DFT results

Compound & Space group & System & Method & Remark & Surface energy per unit area [J m⁻²] \\
\hline
AgZnAuI$_{4}$(100) slab & I$\bar{4}$ & - & DFT-r2SCAN & - & 0.07 \\
TaCuSi & P4/nmm & (001) surface & DFT-r2SCAN & - & 2.14 \\
PbMgS$_{2}$(10$\bar{1}$4) slab & R$\bar{3}$m & - & DFT-r2SCAN & - & 0.28 \\
ScGaNb$_{2}$O$_{8}$(11$\bar{1}$) slab & P2 & - & DFT-r2SCAN & - & 1.04 \\
ScCuSi$_{2}$As$_{4}$(102) slab & I$\bar{4}$ & - & DFT-r2SCAN & may be polar & 0.69 \\
carbon diselenide(100) slab & I$\bar{4}$2d & - & r2SCAN+rVV10 & - & 0.35 \\
NiAs-type manganese(II) selenide(20$\bar{2}$3) slab & - & - & DFT-r2SCAN & - & 0.57 \\
Ba$_{2}$HgF$_{6}$(21$\bar{3}$1) slab & P$\bar{3}$m1 & - & DFT-r2SCAN & perhaps lowered by a distortion & 0.40 \\
TmFe4Si2 & Pnnm & (121) surface & DFT-r2SCAN & - & 2.05 \\
PbW$_{2}$O$_{6}$(311) slab & Fm$\bar{3}$m & - & DFT-r2SCAN & - & 1.00 \\
KSbP$_{2}$S$_{6}$(001) slab & P2$_{1}$ & - & DFT-r2SCAN & - & 0.18 \\
ordered SbBr$_{2.5}$Cl$_{0.5}$($\bar{1}$11) slab & P1 & - & r2SCAN+rVV10 & - & 0.12 \\
HfPd2Au3 & C2/m & (100) surface & DFT-r2SCAN & - & 1.20 \\
Cs$_{3}$InSbAs(121) slab & Ima2 & - & r2SCAN+rVV10 & - & 0.28 \\
Mg2Al2O5 & P-3m1 & (0001) surface & DFT-r2SCAN & - & 0.10 \\
Hf$_{3}$CoRh$_{2}$Bi$_{3}$(112) slab & I$\bar{4}$m2 & spin-unpolarized & DFT-r2SCAN & - & 1.61 \\
LaMg$_{5}$Sb$_{9}$Se$_{9}$S$_{11}$(101) slab & Cm & - & DFT-r2SCAN & - & 0.17 \\
KSr3Ta4O12 & Im-3 & (301) surface & DFT-r2SCAN & - & 1.26 \\
LiAl$_{3}$(114) slab & I4/mmm & - & DFT-r2SCAN & - & 0.86 \\
YAlSe$_{2}$S(100) slab & Pnma & - & r2SCAN+rVV10 & - & 0.74 \\
orthorhombic RbK₂AgAl₄O₈ (102) surface & #19 & - & r2SCAN+rVV10 & - & 1.28 \\
PtSbAs & P213 & (201) surface & r2SCAN+rVV10 & - & 1.56 \\
Ta$_{9}$Ir$_{8}$AuGa$_{2}$Ge$_{7}$(001) slab & I$\bar{4}$m2 & - & DFT-r2SCAN & - & 2.19 \\
Tc6GeSi & P4/mmm & (104) surface & DFT-PBEsol & - & 2.37 \\
ordered Zr$_{0.75}$Ti$_{0.25}$N(10$\bar{1}$0) slab & P$\bar{3}$m1 & - & DFT-r2SCAN & - & 1.91 \\
strontium hafnium selenide(10$\bar{1}$0) slab & P6$_{3}$/mmc & - & r2SCAN+rVV10 & - & 0.25 \\
CaLaCoN2 & Pnma & (210) surface & DFT-r2SCAN & - & 0.77 \\
Ga$_{2}$Al$_{3}$BiSb$_{3}$As(223) slab & P1 & - & DFT-r2SCAN & - & 0.60 \\
AlZr3N2 & P63/mmc & (10-10) surface & DFT-r2SCAN & - & 1.65 \\
zinc germanium nitride(010) slab & Pmc2$_{1}$ & - & DFT-r2SCAN & - & 1.25 \\
Ti$_{6}$PbTe(111) slab & Pm$\bar{3}$ & - & r2SCAN+rVV10 & - & 1.63 \\
SrNiH$_{3}$(10$\bar{1}$0) slab & P6$_{3}$/mmc & spin-unpolarized & DFT-r2SCAN & - & 0.73 \\